{"formula": "gas-phase reaction HfCpCl3 + SiH3NHSiH3 → Hf(N(SiH3)2)CpCl2 + HCl", "case": "second reactant: a molecular model of an imide bridge; surface modeled: silicon nitride", "xc": "ωB97X-D3(BJ)", "reaction entropy at 298 K and 1 bar [J/(mol K)]": -50.0}
{"formula": "(Ga, Mo) co-doped rutile TiO₂ with 2 Ga and 1 Mo on Ti sites in 16 formula units", "case": "lowest-energy arrangement identified, zero stress, space group Cm (No. 8), axes of the ideal rutile cell with a ≤ b", "xc": "DFT-PBEsol", "remark": "not checked against measurements; functionals disagree on whether it's polar; the cell is polar, so this may be a frozen ferroelectric's response; undoped rutile TiO2 comes out much too soft; includes local shifts around the defects", "ionic polarization from formal charges [μC/cm²]": 7.1}
{"formula": "clean (111) surface of iridium", "case": "C atom (in C7H9; bonded to 2 H and 2 C) of the adsorbed product of the step Ru(EtCp)2 → Ru(EtCp)* + EtCp*, surface concentration Γ = 0.98 nm⁻²", "xc": "r2SCAN+rVV10", "remark": "the product may have lower forms", "bond length C-H [Å]": 1.10, "shortest bond length C-C [Å]": 1.51, "longest bond length C-C [Å]": 1.52, "height above the adsorbate-free surface's top heavy atom [Å]": 3.0}
{"formula": "amorphous mixed oxide of indium, gallium and zinc in the atomic proportions 1:1:4", "case": "O atom (neighbours Ga at 1.94 Å (which has 4 O), Ga at 1.94 Å (4 O), Zn at 2.06 Å (4 O), In at 2.25 Å (5 O); 3.15 Å from the defect) at an O vacancy holding two H (charge 0; as two H on metals; the missing O was bonded to 2 In and 2 Zn; nearest metals In at 2.0 Å, Zn at 2.1 Å, Zn at 2.2 Å, In at 2.9 Å and Ga at 3.1 Å)", "xc": "r2SCAN ΔSCF", "remark": "not checked against measurements; a learned potential made the glass", "core-level O 1s binding-energy shift (relative to its element's mean in the defect-free film) [eV]": 0.60}
{"formula": "α-cristobalite SiO2(101) with 4.9 single silanols per nm²", "case": "band of the umbrella of CH3 bonded to C (6 modes per cell) at the reacting site after the step O-H* + Hf(OiPr)4 → O-Hf(OiPr)3* + iPrOH, 1.6 nm² cell", "xc": "DFT-PBEsol", "remark": "such values missed their lab check in r2SCAN+rVV10; another conformer than in r2SCAN+rVV10; the product may have lower forms", "harmonic wavenumber (intensity-weighted mean) [cm-1]": 1330}
{"formula": "V_Ga near the Si₃N₄/Al₀.₂₅Ga₀.₇₅N interface on the polar faces of Al₀.₂₅Ga₀.₇₅N", "case": "3.9 Å inside Al₀.₂₅Ga₀.₇₅N from its N-polar (0001̄) interface with Si₃N₄ (interface 2), bonded to 4 N", "xc": "HISS", "remark": "one site in one model; a nearby site is lower; a lower state of another sort isn't counted; the same calculation in HSE06 missed its lab check", "effective correlation energy U (charge 0) [eV]": 0.63}
{"formula": "pristine am-Al₂O₃ surface", "case": "surface Al atom (bonded to 5 O, and to F of the adsorbate; 0.9 Å below the adsorbate-free surface's top heavy atom) beside reacted WF6 (split into F5W (on Al and O) and F (on Al)), surface concentration Γ = 0.90 nm⁻²", "xc": "HSE06 ΔSCF on r2SCAN+rVV10 geometries", "remark": "its lab check passed, but had no case like this; one small patch, and a learned potential made the glass; its calibration, in a metal, may not carry over; other products may be lower", "core-level Al 2p3/2 binding energy (from the vacuum level of the adsorbate-free surface, calibrated to one measured line) [eV]": 80.84}
{"formula": "ZrSiO4", "sg": "I41/amd", "case": "P on Si's site next to a vacancy of O, charge 0, spin 1/2, about Cs symmetry, nucleus: P with 3 O at 1.60 to 1.63 Å, part of the defect, 3.08 Å from the atom with the most spin", "xc": "PBEsol on HSE06 geometries", "net spin on the atom (in its Voronoi cell) [electrons]": 0.104}
{"formula": "LaF3(0001)", "case": "ligand transfer F* + TiBr4 → Br* + TiFBr3, which hands Br to a top La atom (originally bonded to 9 F), 1.33 nm² cell", "xc": "r2SCAN+rVV10", "remark": "this method missed its lab check on barriers; a higher saddle may lie on the way; other bonds change too; the saddle may be that of another motion", "activation barrier (from the adsorbed state) [eV]": 0.37, "transition-state energy (relative to the separated reactants) [eV]": -0.93, "reverse barrier (from the adsorbed products) [eV]": 0.77, "overall barrier (largest rise from any state to a later one, desorption included) [eV]": 1.35}
{"formula": "a shorted capacitor of polar (Pca21) HfO2 (001) between W(110) electrodes", "case": "8 cation planes thick, bcc W strained to fit the film, abrupt single-domain model, polarization counted from cubic fluorite, with 1 O added for each outermost cation at its top interface, at the bottom electrode", "xc": "PBEsol with a finer k-mesh on r2SCAN+rVV10 geometries", "remark": "the same calculation in r2SCAN+rVV10 missed its lab check; includes any change in the interface's bonding", "change in the electron barrier on polarization switching (pointing away from the electrode minus toward it) [eV]": -0.52}
{"formula": "HfZrO4", "sg": "Pc", "case": "Mn on Hf's site, polar orthorhombic phase, Hf and Zr in alternate (001) planes, charge -1, spin 2, about C1 symmetry, nucleus: O with 1 Mn at 1.97 Å, 1 Hf at 2.07 Å and 1 Zr at 2.20 Å, 1.97 Å from the atom with the most spin", "xc": "PBEsol on HSE06 geometries", "isotropic ¹⁷O hyperfine coupling a [MHz]": -0.83, "axial ¹⁷O hyperfine coupling b (A∥ = a + 2b) [MHz]": 1.69, "net spin on the atom (in its Voronoi cell) [electrons]": 0.016}
{"formula": "cubic yttrium(III) oxide", "case": "Al substituting for Y (Al_Y), charge -1, spin 1/2, on the Y site with 6 O at a mean 2.28 Å, about C1 symmetry, nucleus: Al with 4 O at 1.85 to 1.89 Å, part of the defect, 3.64 Å from the atom with the most spin", "xc": "r2SCAN on HSE06 geometries", "quadrupole coupling eQVzz/h of ²⁷Al [MHz]": -4.34, "net spin on the atom (in its Voronoi cell) [electrons]": 0.004}
{"formula": "N_O defect in a-In-Ga-Zn-O with a cation ratio of In:Ga:Zn = 3:1:2", "case": "nearest neighbors of the original O atom: Zn (1.93 Å), In (2.17 Å), Zn (2.22 Å), In (2.26 Å)", "xc": "DFT-HSE06", "remark": "a learned potential made the glass; not checked against measurements, and a related check on crystals missed; a single hole may be bound too weakly; one site in one model; includes a lasting rearrangement of the glass", "effective correlation energy U [eV]": 0.02}
{"formula": "the reaction SiH2I2* → SiH2I* + I* on Ni/Si-terminated NiSi(111) precovered with 5.2 I per nm²", "case": "1.16 nm² cell", "xc": "RPBE//rev-vdW-DF2", "remark": "it may split as it lands; the surface itself rearranges; the reactant is unbound in this method, so this means little", "activation barrier from the adsorbed reactant [eV]": 2.38}
{"formula": "TiN (titanium(III) nitride)", "sg": "Fm3̄m", "case": "Ni diffusion via vacancies, on the Ti sublattice, in a pair with one Ti vacancy", "xc": "DFT-r2SCAN", "Bader charge of Ni (at the transition state) [e]": 0.51, "magnetic moment of Ni (at the transition state) [μB]": 0, "relaxation volume (at the transition state) [Å³]": 2.4, "shortest Ni-N distance (at the transition state) [Å]": 1.89}
{"formula": "dissociation of adsorbed Rh(CH₂CHCH₂)₃ into adsorbed Rh(CH₂CHCH₂)₂(CH₂CHCH) and H on NH-precovered Rh(211) (7.9 NH per nm²)", "case": "slab cell with a surface area of 1.78 nm²", "xc": "rev-vdW-DF2", "remark": "this method missed its lab check on clean surfaces' barriers; the layer rearranges into a higher form than its reference, and a lower one may exist; the barrier may be too low, as DFT didn't follow the whole path; it binds differently on the clean surface", "energy of the transition state less that on the clean surface, both relative to the gas [eV]": 3.23}
{"formula": "O_i near the SiO₂/Si-strained Si₀.₇₅Ge₀.₂₅(001) interface", "case": "1.0 Å into the Si0.75Ge0.25 from interface 2, bonded to 2 Si at charge 0, Fermi level at the VBM of Si0.75Ge0.25, against O2 molecules", "xc": "DFT-HSE06", "remark": "one site in one model; not checked against measurements", "formation energy (charge 0) [eV]": -3.78}
{"formula": "intermediate in the aqueous cleavage of the Si-Si bond of SiF3-Si(OH)3 (a cluster model of silicon) by OH⁻", "case": "3 further explicit waters, etchant at 1 mol/L, associative path; at this point: adduct", "xc": "B3LYP-D4/C-PCM", "Si-Si distance (bond to the leaving group) [Å]": 2.346, "Si-O distance (new bond) [Å]": 1.691, "angle between the new bond and the bond to the leaving group [degrees]": 123}
{"formula": "gaseous GeFCl2", "case": "name: dichlorofluorogermyl radical", "xc": "binary-encounter-Bethe (BEB) theory on G0W0 levels//ωB97X-D3(BJ)", "remark": "this method missed its lab check", "peak total electron-impact ionization cross section [Å²]": 10.5}
{"formula": "process e⁻ + AsH₂(hmds)(g) → AsH₂(g) + hmds⁺(g, rearranged) + 2 e⁻", "case": "hmds: bis(trimethylsilyl)amido", "xc": "B2GP-PLYP-D3(BJ)//ωB97X-D3(BJ)", "remark": "not checked against measurements", "thermochemical threshold energy at 0 K [eV]": 8.53}
{"formula": "amorphous In-Ga-Zn oxide (In:Ga:Zn = 2:1:2)", "case": "O atom (bonded to 1 In, 1 Ga and 2 Zn; 3.07 Å from the defect) at interstitial H (charge -1; as a hydroxyl; nearest metals Zn at 2.5 Å, In at 2.7 Å, In at 2.8 Å, In at 3.0 Å and Zn at 3.1 Å)", "xc": "DFT-r2SCAN", "remark": "not checked against measurements; a learned potential made the glass; metals trap two of the electrons, and in HSE06 such forms are almost never as stable as charge +1; includes a lasting rearrangement of the glass; without the cell's charged background, about 0.2 eV higher per unit of positive charge; with the core hole its sign may differ", "initial-state O 1s binding-energy shift (relative to its element's mean in the defect-free film) [eV]": 0.04, "initial-state O 1s binding-energy shift (relative to the same atom without the defect) [eV]": -0.43}
{"formula": "cubic gallium monoarsenide", "case": "Ga monovacancy neighboring a H interstitial defect (V_Ga–Hᵢ), lowest-energy configuration for each charge state", "xc": "DFT-HSE06", "transition level above valence band (-1/-2) [eV]": 0.47, "pressure coefficient of the transition level's height above the valence band (-1/-2) [meV/GPa]": -11, "pressure coefficient of the transition level's depth below the conduction band (-1/-2) [meV/GPa]": 129}
{"formula": "Mg-doped SiGe (F-43m, 7.3×10²⁰ cm⁻³, 3.12% of Ge sites substituted)", "case": "ordered alloy phase, periodic dopants in the neutral charge state, undoped r2SCAN lattice vectors, spin-orbit effects omitted", "xc": "HSE06 on r2SCAN geometries", "remark": "not checked against measurements; its carriers are neither clearly free nor bound", "shift of the conduction band edge on doping (aligned at the host's cores) [eV]": 0.062, "spectral weight kept by the conduction band edge [%]": 97, "share of the conduction band edge on Mg [%]": 0.4}
{"formula": "aq. reaction producing H₂O + AlCl₂(OSbH₂)(H₂O) from H₂O₂ + AlCl₂(SbH₂)(H₂O)", "case": "undissociated solutes at 1 mol L⁻¹ in pure water, no explicit solvent molecules", "xc": "ωB97M-V/C-PCM//B3LYP-D4", "remark": "checked against only a few measurements", "Gibbs energy of reaction at 25 °C [kJ/mol]": -422.6}